Task: estimate the r2SCAN result for Mg3AuZn2(110) [P4/mmm, no. 123] (9.3 Å film).
Answer: mean nearest-neighbour distance 2.814 angstrom, slab thickness between the outermost nuclei 7.363 angstrom and smallest interatomic separation 2.801 angstrom

Q: What does LDA give for Cs2IrCl4Br2(101) [I4/mmm, no. 139] (11.9 Å film)?
A: The electronic density of states near the Fermi level (within about 0.2 eV) is 0.894 states/eV per atom, the spin polarization near the Fermi level is -67.75 % and the largest on-site spin moment is 0.636 Bohr magnetons.